Simulation summary

Q: What does ωB97M-V/C-PCM//B3LYP-D4 give for the aqueous cleavage of the Si-Cl bond of Si(OSiH3)2(OH)-Cl (a cluster model of SiO2 with leftover Cl) by HF (associative pathway, 3 additional explicit waters, etchant concentration 1 mol/L) (remark: this method missed its lab check)?
A: The activation free energy at 25 °C (largest rise from the reactants or any earlier minimum) is 51.7 kJ mol⁻¹ and the log10 k (Eyring, per bond, k in s⁻¹, 25 °C, 1 M etchant) is 3.7.

Q: What does scalar-relativistic r2SCAN give for the isolated neutral Fe–Kr diatomic system (lowest-lying state found, central collision (b = 0), energy in the centre-of-mass frame) (remark: not checked against measurements)?
A: The minimum approach distance at an energy of 1 eV is 2.145 angstrom, the minimum approach distance at an energy of 3 eV is 1.877 angstrom, the minimum approach distance at an energy of 10 eV is 1.576 angstrom, the minimum approach distance at an energy of 30 eV is 1.307 angstrom, the minimum approach distance at an energy of 100 eV is 1.027 angstrom and the minimum approach distance at an energy of 300 eV is 0.801 angstrom.

Q: What does r²SCAN give for a Ga dangling bond with two As and one O back-bond near the Al$_{2}$O$_{3}$/cation-terminated In$_{0.5}$Ga$_{0.5}$As(001) interface (0.5 Å into the In0.5Ga0.5As from interface 2, the lower cation-terminated (001) face of In0.5Ga0.5As against Al2O3, total charge 0, reaction: Ga-H + H′2 → Ga-H′ + HH′) (remark: one path at one site in one model; the reactants have a lower arrangement; not checked against measurements)?
A: The energy barrier from the initial state to the transition state is 0.22 eV and the reaction energy is -0.49 eV.

Task: estimate the r²SCAN result for an O atom (bonded to 3 In and 1 Ga; 2.75 Å from the defect) at interstitial H (charge -1; as H on metal; nearest metals Zn at 1.5 Å, Ga at 2.1 Å, In at 2.6 Å, In at 3.2 Å and Ga at 3.5 Å) in amorphous oxide with a metal composition of In:Ga:Zn = 2:1:1 (remark: such values missed their lab check; a learned potential made the glass; usually not the lowest form at this charge; the sign means little, as η is near 1).
Answer: NQCC C_Q for ¹⁷O -2.55 MHz and asymmetry parameter η of the electric field gradient tensor 0.94